First-principles data

ZrPdAg (11-20) (P63/mmc, no. 194), 7.1 Å film
functional: HSE06
remark: doubtful: it includes the strain energy of another functional's geometry
surface energy σ: 1.4 J/m^2